First-principles data

Crystal, Case, Functional, Remark, Result
Si–Cl bond cleavage in SiCl2(OH)-Cl by H2O in aqueous solution, "3 additional explicit water molecules, pure water, associative mechanism", ωB97M-V/SMD//B3LYP-D4, this method missed its lab check, Gibbs free energy of activation ΔG‡ at 25 °C for the greatest climb from the reactants or any previously reached minimum 33.8 kJ mol⁻¹; common logarithm of the transition-state theory (TST) rate per bond per second in pure water at 25 °C 6.9
aqueous cleavage of the Si-H bond of Si(BH3⁻)(SiH3)(OH)-H (a cluster model of silicon with boron) by HF, "extra explicit waters: 3, etchant: 1 M, mechanism: associative", ωB97M-V/SMD//B3LYP-D4, this method missed its lab check, Gibbs free energy of activation ΔG‡ at 25 °C for the greatest climb from the reactants or any previously reached minimum 109.4 kJ mol⁻¹; base-10 logarithm of the per-bond Eyring rate in s⁻¹ at 25 °C and an etchant concentration of 1 mol L⁻¹ -6.4; log10 of the dilute-limit bimolecular TST rate constant per bond in M⁻¹ s⁻¹ at 25 °C -6.4
scission of the Si-N bond of Si(OH)3-NH2 (a Si3N4 model cluster) by OH⁻ in aqueous solution, "4 extra explicit H2O, [etchant] = 1 M, associative alternative to the lowest pathway found", ωB97M-V/SMD//B3LYP-D4, this method missed its lab check; ωB97M-V's Si-N barriers are far below those from measured etch rates, Gibbs free energy of activation ΔG‡ at 25 °C for the greatest climb from the reactants or any previously reached minimum 56.2 kJ mol⁻¹
the aqueous oxidation of the Si-Si bond of Si(SiH3)(OH)2-SiH3 (a cluster model of silicon) by H2O2 with NH3, "3 further explicit waters, etchant at 1 mol/L, its parts already together, multistep oxidation", PBE0-D3(BJ)/SMD//B3LYP-D4, this method missed its lab check, Gibbs free energy of activation ΔG‡ at 25 °C for the greatest climb from the reactants or any previously reached minimum 52.9 kJ mol⁻¹; log10 of the reaction rate per bond in 1/s from the Eyring equation at 25 °C with the preassociated etchant complex at 1 M 3.5
the aqueous cleavage of the Ta-O bond of TaO(OH)2-OTaO(OH)2 (a cluster model of Ta2O5) by H2O2 (keeping its O-O bond), "3 further explicit waters, etchant at 1 mol/L, a path on which the metal first binds the new group", r²SCAN-D4/SMD//B3LYP-D4, "this method missed its lab check; the metal has fewer neighbors than in many solids, so may react far more easily than its film; the metal may hold too few waters; ωB97M-V's barriers on metals are below measured ones; forms with a further bridge, which can be much lower, were left out", Gibbs free energy of activation ΔG‡ at 25 °C for the greatest climb from the reactants or any previously reached minimum 59.8 kJ mol⁻¹; base-10 logarithm of the per-bond Eyring rate in s⁻¹ at 25 °C and an etchant concentration of 1 mol L⁻¹ 2.3
HF-induced scission of the Si–O linkage of Si(OH)3-OH in the aqueous phase, "2 extra explicit H2O, [etchant] = 1 M, associative alternative to the lowest pathway found", ωB97M-V/SMD//B3LYP-D4, this method missed its lab check, Gibbs free energy of activation ΔG‡ at 25 °C for the greatest climb from the reactants or any previously reached minimum 68.5 kJ mol⁻¹
aqueous-phase hydrolysis of the Si-Sn linkage by water in the Si(OH)3-SnH3 cluster representing SiGeSn, "associative reaction in pure water with 3 more waters included explicitly, alternative to the lowest route found", ωB97M-V/C-PCM//B3LYP-D4, this method missed its lab check, Gibbs free energy of activation ΔG‡ at 25 °C for the greatest climb from the reactants or any previously reached minimum 62.0 kJ mol⁻¹
"Si(NHSiH3)2(OH)-NHSiH3 + H3PO4 reaction in water (Si–N bond breaking, silicon nitride cluster model)", "extra explicit waters: 3, etchant: 1 M, mechanism: associative", PBE0-D3(BJ)/SMD//B3LYP-D4, this method missed its lab check; the vibrations don't confirm a saddle; ωB97M-V's Si-N barriers are far below those from measured etch rates, Gibbs free energy of activation ΔG‡ at 25 °C for the greatest climb from the reactants or any previously reached minimum 41.4 kJ mol⁻¹; base-10 logarithm of the per-bond Eyring rate in s⁻¹ at 25 °C and an etchant concentration of 1 mol L⁻¹ 5.5
the aqueous oxidation of the Si-Si bond of Si(SiH3)F2-SiH3 (a cluster model of silicon) by H2O2, "3 further explicit waters, etchant at 1 mol/L, multistep oxidation", ωB97M-V/SMD//B3LYP-D4, this method missed its lab check, Gibbs free energy of activation ΔG‡ at 25 °C for the greatest climb from the reactants or any previously reached minimum 64.1 kJ mol⁻¹; base-10 logarithm of the per-bond Eyring rate in s⁻¹ at 25 °C and an etchant concentration of 1 mol L⁻¹ 1.6; log10 of the dilute-limit bimolecular TST rate constant per bond in M⁻¹ s⁻¹ at 25 °C 1.6
the aqueous cleavage of the Si-N bond of Si(NHSiH3)(NH2)2-NHSiH3 (a cluster model of silicon nitride) by acid hydrolysis with H3O⁺, "3 further explicit waters, etchant at 1 mol/L, an alternative to the lowest path found, associative path", ωB97M-V/C-PCM//B3LYP-D4, this method missed its lab check; ωB97M-V's Si-N barriers are far below those from measured etch rates, Gibbs free energy of activation ΔG‡ at 25 °C for the greatest climb from the reactants or any previously reached minimum 69.8 kJ mol⁻¹
the aqueous cleavage of the Ge-Ge bond of Ge(GeH3)2F-GeH3 (a cluster model of germanium) by HF, "3 further explicit waters, etchant at 1 mol/L, direct path with no adduct", LC-ωPBE-D3(BJ)/SMD//B3LYP-D4, this method missed its lab check; ωB97M-V's barriers for Ge and SiGe are far above those from measured etch rates, Gibbs free energy of activation ΔG‡ at 25 °C for the greatest climb from the reactants or any previously reached minimum 159.2 kJ mol⁻¹; base-10 logarithm of the per-bond Eyring rate in s⁻¹ at 25 °C and an etchant concentration of 1 mol L⁻¹ -15.1
aqueous hydrolysis of the silicon model compound Si(OH)3-SiH3 at the Si-Si bond, "associative reaction in pure water with 4 more waters included explicitly, alternative to the lowest route found", DLPNO-CCSD(T)/CBS//B3LYP-D4 plus ωB97M-V/SMD solvation, this method missed its lab check, Gibbs free energy of activation ΔG‡ at 25 °C for the greatest climb from the reactants or any previously reached minimum 109.7 kJ mol⁻¹
HF-promoted aqueous hydrolysis of SiCl2(OH)-Cl at the Si-Cl bond, "extra explicit waters: 3, etchant: 1 M, mechanism: associative", LC-ωPBE-D3(BJ)/SMD//B3LYP-D4, this method missed its lab check, "free energy of activation ΔG_act (25 °C, max. rise from reactants or any prior minimum, even off-path) 51.9 kJ mol⁻¹; base-10 logarithm of the per-bond Eyring rate in s⁻¹ at 25 °C and an etchant concentration of 1 mol L⁻¹ 3.7"
aqueous oxidation of the Si-H bond of Si(OSiH3)(SiH3)(OH)-H (a cluster model of silicon with oxygen) by H2O2, "3 additional explicit waters, etchant concentration 1 mol L⁻¹, via a stepwise oxidation mechanism, not the lowest route located", ωB97M-V/C-PCM//B3LYP-D4, "this method missed its lab check; probably too high, as this functional overestimates saddles with a long O-O bond", Gibbs free energy of activation ΔG‡ at 25 °C for the greatest climb from the reactants or any previously reached minimum 127.3 kJ mol⁻¹
acid hydrolysis of the Si–Si bond in the silicon cluster model Si(SiH3)(OH)2-SiH3 by H3O⁺ in aqueous solution, "3 extra explicit H2O, [etchant] = 1 M, associative alternative to the lowest pathway found", ωB97M-V/C-PCM//B3LYP-D4, "this method missed its lab check; probably too high, as the hydronium must stay beside the bond", Gibbs free energy of activation ΔG‡ at 25 °C for the greatest climb from the reactants or any previously reached minimum 168.5 kJ mol⁻¹
rupture by the aqueous OH⁻ anion of the silicon-silicon bond in the Si(OSiH3)3-SiH3 cluster used to model silicon covered by its native oxide, "extra explicit waters: 3, etchant: 1 M, mechanism: associative", r²SCAN-D4/SMD//B3LYP-D4, this method missed its lab check, Gibbs free energy of activation ΔG‡ at 25 °C for the greatest climb from the reactants or any previously reached minimum 38.3 kJ mol⁻¹; base-10 logarithm of the per-bond Eyring rate in s⁻¹ at 25 °C and an etchant concentration of 1 mol L⁻¹ 6.1
"reaction Si(OH)3-OZr(OH)3 + H3PO4 (aqueous Si–O cleavage, Zr silicate cluster model)", "extra explicit waters: 3, etchant: 1 M, mechanism: associative", PBE0-D3(BJ)/SMD//B3LYP-D4, "this method missed its lab check; the metal has fewer neighbors than in many solids, so may react far more easily than its film; the metal may hold too few waters; forms with a further bridge, which can be much lower, were left out", Gibbs free energy of activation ΔG‡ at 25 °C for the greatest climb from the reactants or any previously reached minimum 74.4 kJ mol⁻¹; base-10 logarithm of the per-bond Eyring rate in s⁻¹ at 25 °C and an etchant concentration of 1 mol L⁻¹ -0.2
B–O bond cleavage in the borosilicate glass cluster model [B(OH)2F-OSiH3]⁻ by OH⁻ in aqueous solution, dissociative route in 1 M etchant with 3 extra explicit solvent waters, ωB97M-V/C-PCM//B3LYP-D4, this method missed its lab check; continuum solvation is poor at so high a charge, Gibbs free energy of activation ΔG‡ at 25 °C for the greatest climb from the reactants or any previously reached minimum 74.0 kJ mol⁻¹; base-10 logarithm of the per-bond Eyring rate in s⁻¹ at 25 °C and an etchant concentration of 1 mol L⁻¹ -0.2
aqueous reaction of the HF2⁻ ion with HfF3–OSi(OH)3 (a molecular model of hafnium silicate) to cleave the Hf–O linkage, "3 additional explicit water molecules, 1 M etchant, pathway in which the metal first binds the incoming group", r²SCAN-D4/SMD//B3LYP-D4, "this method missed its lab check; the metal has fewer neighbors than in many solids, so may react far more easily than its film; the metal may hold too few waters; ωB97M-V's barriers on metals are below measured ones; forms with a further bridge, which can be much lower, were left out", Gibbs free energy of activation ΔG‡ at 25 °C for the greatest climb from the reactants or any previously reached minimum 40.0 kJ mol⁻¹; base-10 logarithm of the per-bond Eyring rate in s⁻¹ at 25 °C and an etchant concentration of 1 mol L⁻¹ 5.8
cleavage by aqueous HF of the Sn–N bond in a Sn(OH)3-NHSn(OH)3 cluster modeling the oxidized surface of tin nitride, "3 additional explicit water molecules, 1 M etchant, pathway in which the metal first binds the incoming group", LC-ωPBE-D3(BJ)/SMD//B3LYP-D4, "this method missed its lab check; the metal has fewer neighbors than in many solids, so may react far more easily than its film; the metal may hold too few waters; ωB97M-V's barriers on metals are below measured ones; forms with a further bridge, which can be much lower, were left out", Gibbs free energy of activation ΔG‡ at 25 °C for the greatest climb from the reactants or any previously reached minimum 57.4 kJ mol⁻¹; base-10 logarithm of the per-bond Eyring rate in s⁻¹ at 25 °C and an etchant concentration of 1 mol L⁻¹ 2.7
H3PO4-mediated Si–O bond hydrolysis in Si(OSiH3)2F–OSiH3 (SiO2 cluster model) in water, "extra explicit waters: 3, etchant: 1 M, mechanism: associative", ωB97M-V/C-PCM//B3LYP-D4, this method missed its lab check, Gibbs free energy of activation ΔG‡ at 25 °C for the greatest climb from the reactants or any previously reached minimum 77.4 kJ mol⁻¹; base-10 logarithm of the per-bond Eyring rate in s⁻¹ at 25 °C and an etchant concentration of 1 mol L⁻¹ -0.8
"aqueous cleavage of the Sn-O bond of Sn(OH)3-OGa(OH)2(H2O) (a cluster model of an oxide of In, Ga, Zn or Sn, such as IGZO or ITO) by F⁻", "3 additional explicit water molecules, 1 M etchant, pathway in which the metal first binds the incoming group", PBE0-D3(BJ)/SMD//B3LYP-D4, "this method missed its lab check; the metal has fewer neighbors than in many solids, so may react far more easily than its film; the metal may hold too few waters; ωB97M-V's barriers on metals are below measured ones; forms with a further bridge, which can be much lower, were left out", Gibbs free energy of activation ΔG‡ at 25 °C for the greatest climb from the reactants or any previously reached minimum 43.2 kJ mol⁻¹; base-10 logarithm of the per-bond Eyring rate in s⁻¹ at 25 °C and an etchant concentration of 1 mol L⁻¹ 5.2
aqueous cleavage of the Sb-O bond of Sb(OH)2-OSb(OH)2 (a cluster model of the native oxide of a III-V compound of Sb) by OH⁻, "extra explicit waters: 3, etchant: 1 M, mechanism: associative", LC-ωPBE-D3(BJ)/SMD//B3LYP-D4, this method missed its lab check, Gibbs free energy of activation ΔG‡ at 25 °C for the greatest climb from the reactants or any previously reached minimum 28.3 kJ mol⁻¹; base-10 logarithm of the per-bond Eyring rate in s⁻¹ at 25 °C and an etchant concentration of 1 mol L⁻¹ 7.8
the aqueous cleavage of the Ge-O bond of Ge(OH)3-OGeH3 (a cluster model of GeO2) by OH⁻, "3 further explicit waters, etchant at 1 mol/L, associative path", ωB97M-V/SMD//B3LYP-D4, this method missed its lab check, Gibbs free energy of activation ΔG‡ at 25 °C for the greatest climb from the reactants or any previously reached minimum 39.2 kJ mol⁻¹; base-10 logarithm of the per-bond Eyring rate in s⁻¹ at 25 °C and an etchant concentration of 1 mol L⁻¹ 5.9
oxidation of the Ge–Si bond in the SiGe cluster model GeH2(SiH3)-SiH3 by HO2⁻ in water, "3 additional explicit water molecules, 1 M etchant, stepwise oxidation", r²SCAN-D4/SMD//B3LYP-D4, this method missed its lab check; ωB97M-V's barriers for Ge and SiGe are far above those from measured etch rates, Gibbs free energy of activation ΔG‡ at 25 °C for the greatest climb from the reactants or any previously reached minimum 34.1 kJ mol⁻¹; base-10 logarithm of the per-bond Eyring rate in s⁻¹ at 25 °C and an etchant concentration of 1 mol L⁻¹ 6.8
the aqueous cleavage of the Si-F bond of Si(OH)2F-F by acid hydrolysis with H3O⁺, "3 further explicit waters, etchant at 1 mol/L, associative path", DLPNO-CCSD(T)/CBS//B3LYP-D4 plus ωB97M-V/SMD solvation, "this method missed its lab check; probably too high, as the hydronium must stay beside the bond", Gibbs free energy of activation ΔG‡ at 25 °C for the greatest climb from the reactants or any previously reached minimum 102.1 kJ mol⁻¹; base-10 logarithm of the per-bond Eyring rate in s⁻¹ at 25 °C and an etchant concentration of 1 mol L⁻¹ -5.1
Ge–Ge bond scission by aqueous OH⁻ in Ge(GeH3)(SiH3)(OH)-GeH3 (SiGe cluster model), "extra explicit waters: 3, etchant: 1 M, mechanism: associative", ωB97M-V/C-PCM//B3LYP-D4, this method missed its lab check; ωB97M-V's barriers for Ge and SiGe are far above those from measured etch rates, Gibbs free energy of activation ΔG‡ at 25 °C for the greatest climb from the reactants or any previously reached minimum 75.2 kJ mol⁻¹; base-10 logarithm of the per-bond Eyring rate in s⁻¹ at 25 °C and an etchant concentration of 1 mol L⁻¹ -0.4
aqueous cleavage of the Si-N bond of Si(NH2)2(OH)-NHSiH3 (a cluster model of silicon nitride) by acetic acid, "3 extra explicit H2O, [etchant] = 1 M, associative alternative to the lowest pathway found", ωB97M-V/C-PCM//B3LYP-D4, this method missed its lab check; ωB97M-V's Si-N barriers are far below those from measured etch rates, Gibbs free energy of activation ΔG‡ at 25 °C for the greatest climb from the reactants or any previously reached minimum 61.8 kJ mol⁻¹
Si–O bond cleavage in Si(OSiH3)F2-OSiH3 (a cluster model of SiO2) by HF in aqueous solution, "3 extra explicit H2O, [etchant] = 1 M, associative alternative to the lowest pathway found", ωB97M-V/SMD//B3LYP-D4, this method missed its lab check, Gibbs free energy of activation ΔG‡ at 25 °C for the greatest climb from the reactants or any previously reached minimum 52.9 kJ mol⁻¹
the aqueous cleavage of the Si-N bond of SiF3-N(SiH3)2 (a cluster model of silicon nitride) by water (helped by NH4⁺), "3 further explicit waters, etchant at 1 mol/L, an alternative to the lowest path found, associative path", r²SCAN-D4/SMD//B3LYP-D4, this method missed its lab check; ωB97M-V's Si-N barriers are far below those from measured etch rates, Gibbs free energy of activation ΔG‡ at 25 °C for the greatest climb from the reactants or any previously reached minimum 40.1 kJ mol⁻¹
the aqueous cleavage of the Si-Br bond of Si(SiH3)3-Br (a cluster model of silicon after a halogen's etch) by F⁻, "3 further explicit waters, etchant at 1 mol/L, associative path", r²SCAN-D4/SMD//B3LYP-D4, "this method missed its lab check; rough, as its top isn't a saddle", Gibbs free energy of activation ΔG‡ at 25 °C for the greatest climb from the reactants or any previously reached minimum 51.0 kJ mol⁻¹; base-10 logarithm of the per-bond Eyring rate in s⁻¹ at 25 °C and an etchant concentration of 1 mol L⁻¹ 3.9
aqueous cleavage of the Si-O bond of Si(OH)2-O in the ring Si(OH)2O(SiH2O) (a cluster model of strained SiO2) by water, "associative reaction in pure water with 3 more waters included explicitly, alternative to the lowest route found", DLPNO-CCSD(T)/CBS//B3LYP-D4 plus ωB97M-V/SMD solvation, this method missed its lab check, Gibbs free energy of activation ΔG‡ at 25 °C for the greatest climb from the reactants or any previously reached minimum 41.1 kJ mol⁻¹